DFT results

[HSE06] Sc6Zr2O (space group C2/m), (100) surface, 5.8 Å film: calculated electronic band gap = 0.00 eV
[HSE06] MgSc2N (space group P63/mmc), (11-20) surface, 4.8 Å film: calculated electronic band gap = 0.00 eV